Computed values

Compound & Functional & Maximum Stoner product Iχ_0 \\
\hline
hexagonal vanadium disilicide & linear response in LDA & 0.70 \\